DFT results

When ZrTa2C3(001) surface [I4/mmm] (20.3 Å thick film) is calculated with DFT-r2SCAN, the average nearest-neighbour interatomic distance is 2.207 Å, the slab thickness d between the centres of the outermost atoms is 18.27 Å and the separation of the closest pair of atoms is 2.086 Å. We ran DFT-r2SCAN on BaPtZn(11-20) surface [P63/mmc] (6.6 Å thick film) and found that its average nearest-neighbour interatomic distance is 2.754 Å, its slab thickness d between the centres of the outermost atoms is 4.477 Å and its separation of the closest pair of atoms is 2.429 Å. When SrIr2In2(100) surface [P4/nmm] (6.7 Å thick film) is calculated with DFT-r2SCAN, the average nearest-neighbour interatomic distance is 2.703 Å, the slab thickness d between the centres of the outermost atoms is 4.926 Å and the separation of the closest pair of atoms is 2.489 Å. When Zr2VSi2(100) surface [P4/mbm] (9.9 Å thick film) is calculated with DFT-r2SCAN, the average nearest-neighbour interatomic distance is 2.574 Å, the slab thickness d between the centres of the outermost atoms is 8.794 Å and the separation of the closest pair of atoms is 2.403 Å. When ordered YSc0.5Al0.5N2(010) surface [C2/m] (8.1 Å thick film) is calculated with DFT-PBEsol, the average nearest-neighbour interatomic distance is 2.089 Å, the slab thickness d between the centres of the outermost atoms is 6.646 Å and the separation of the closest pair of atoms is 1.877 Å. We ran DFT-HSE06 on the (100) surface of β-RbCrCl3 [C2/m] (18.0 Å film) (remark: not the ground state) and found that its average nearest-neighbour interatomic distance is 2.583 Å, its slab thickness d between the centres of the outermost atoms is 16.38 Å and its separation of the closest pair of atoms is 2.372 Å. When SrZnGa(100) surface [Imm2] (6.9 Å thick film) is calculated with DFT-r2SCAN, the average nearest-neighbour interatomic distance is 2.876 Å, the slab thickness d between the centres of the outermost atoms is 5.149 Å and the separation of the closest pair of atoms is 2.610 Å. We ran r²SCAN+D3(BJ) on a two-dimensional crystal of Zr3NbTe8 [R-3m] (layer count 2) and found that its average nearest-neighbour interatomic distance is 2.858 Å, its vertical distance between the top and bottom atoms is 10.67 Å and its mean interlayer distance is 7.021 Å. When ordered Ga0.25Al0.75As0.75Sb0.25(11-20) surface [P3m1] (6.1 Å thick film) is calculated with DFT-HSE06, the average nearest-neighbour interatomic distance is 2.461 Å, the slab thickness d between the centres of the outermost atoms is 4.907 Å and the separation of the closest pair of atoms is 2.404 Å. When BaTeI(010) surface [Immm] (16.2 Å thick film) is calculated with DFT-HSE06, the average nearest-neighbour interatomic distance is 3.234 Å, the slab thickness d between the centres of the outermost atoms is 16.09 Å and the separation of the closest pair of atoms is 2.767 Å. We ran DFT-PBEsol on the (11-20) surface of Sc4C2F [R-3m] (4.9 Å film) and found that its average nearest-neighbour interatomic distance is 2.167 Å, its slab thickness d between the centres of the outermost atoms is 3.318 Å and its separation of the closest pair of atoms is 2.121 Å. We ran DFT-r2SCAN on Pt7Sn3(100) surface [C2/m] (15.2 Å thick film) and found that its average nearest-neighbour interatomic distance is 2.711 Å, its slab thickness d between the centres of the outermost atoms is 13.64 Å and its separation of the closest pair of atoms is 2.694 Å. We ran DFT-r2SCAN on the (11-20) surface of CaBSi [P-6m2] (8.8 Å film) and found that its average nearest-neighbour interatomic distance is 2.301 Å, its slab thickness d between the centres of the outermost atoms is 7.856 Å and its separation of the closest pair of atoms is 1.951 Å. We ran DFT-r2SCAN on the (100) surface of Ni2ZrGe2 [I4/mmm] (5.7 Å film) and found that its average nearest-neighbour interatomic distance is 2.380 Å, its slab thickness d between the centres of the outermost atoms is 4.409 Å and its separation of the closest pair of atoms is 2.230 Å. We ran DFT-r2SCAN on Hf5N4(10-11) surface [R-3m] (8.2 Å thick film) and found that its average nearest-neighbour interatomic distance is 2.165 Å, its slab thickness d between the centres of the outermost atoms is 7.978 Å and its separation of the closest pair of atoms is 2.011 Å. We ran DFT-r2SCAN on Mn3Co4Ga(100) surface [I4/mmm] (9.9 Å thick film) and found that its average nearest-neighbour interatomic distance is 2.433 Å, its slab thickness d between the centres of the outermost atoms is 8.226 Å and its separation of the closest pair of atoms is 2.398 Å.